formula, symmetry, case, method, remark, result
Ir3Ta, P63/mmc, -, optB88-vdW, -, theoretical bandgap energy 0.0 eV
MgLi2Cl4, Cmmm, -, BLYP, doubtful: it includes the strain energy of another functional's geometry, heat of formation -1.9 eV atom⁻¹
O3-ScNaO2, -, -, PBEsol, -, reciprocal of the direction-averaged inverse hole effective mass 0.965 m₀; arithmetic mean of the Voigt and Reuss shear moduli 75.35 GPa; E_Hill 184.3 GPa; C11 276.0 GPa; C12 70.00 GPa
Al2CaP2, R-3m, -, LDA, -, cell volume per atom 20 Å^3/atom
WScBaNaO6, F-43m, -, HSE06, doubtful, reciprocal of the direction-averaged inverse hole effective mass 1.510 m₀
In2Ga2BAs5, I-4m2, -, PBEsol, -, min. optical phonon freq. at Γ (imag. as negative) 43.24 cm-1
ordered Sc0.5Ga0.5N, Cm, "+2% [010] uniaxial strain, lateral dimensions fixed", DD-r2SCANH, -, theoretical Eg^dir 3.212 eV
GeSn4SeTe4, I4mm, -, PBEsol, -, heat of formation -0.3 eV atom⁻¹